Simulation summary

SrPb3Ga4O10 (P1) | DFT (PBEsol) | volume: 13 Å3/atom